First-principles data

With HSE06, we obtain for a Ru dopant on a Fe site (Ru_Fe) in Fe2PtNiN in No. 123 (sublattice concentration 1/12) a total spin moment per cell of 38.15 μB and a largest local spin magnetic moment μ_spin of 3.322 μB.
Calculations on the (100) surface plane of Cd5Se4Te in No. 82 (14.6 Å thick film) with PET-OMat-S (machine-learned potential) yield a surface energy σ of 0.5 J/m^2.
Calculations on a neutral vacant Sn site (Va_Sn) (next to 1 Ge and 3 Sn) in Sn5SiGe6 in No. 1 (24-atom host supercell, chemical potentials taken from the elemental phases) with PBEsol yield an E_f of 1.4 eV.
Calculations on the (110) surface of Ag9Cu in P4/m (9.0 Å film) with MACE-MPA-0 (machine-learned potential) yield a surface energy σ of 0.9 J/m^2.
With r²SCAN, we obtain for Yb2MnS4 in Fd-3m (remark: 4f moments left out) a density of electronic states g(E) within roughly 0.4 eV on either side of the Fermi level of 0.003 states/eV per atom and a largest local spin magnetic moment μ_spin of 4.271 μB.
With PET-OMAD-S+D3(BJ) (machine-learned potential), we obtain for Cu4Hg2Ge2Te7S in No. 1 a cell volume per atom of 26 Å³ per atom.
With r²SCAN, we obtain for the (110) surface of HgZnS2 in Pmn21 (10.6 Å film) a calculated band gap of 1.1 eV.
With PBEsol, we obtain for HfZrMnSi2 in C2/m an incompressibility of 171 GPa.